First-principles data

According to PET-OMAD-S (machine-learned potential), Ge2Si3 in Imma has a formation enthalpy of 0.01 eV per atom.